First-principles data

| Compound | Case | Method | Remark | Minimum Pt-Cu distance from the solute [Å] | q_Bader of the Pt solute [e] | Voronoi volume of the Pt solute [Å3] |
|---|---|---|---|---|---|---|
| interfacial Pt in the Cu(111)/Si3N4(0001) coincidence interface (beta polymorph of Si3N4) | ground-state solute site, one solute per 0.50 nm² of interface, lattice-matched at 9:1 surface cells with a 0° twist, Si3N4 strained by -0.3% and -0.3% | r2SCAN meta-GGA | an idealized interface, with no sites tried inside the Si3N4 | 2.46 | -0.71 | 13.0 |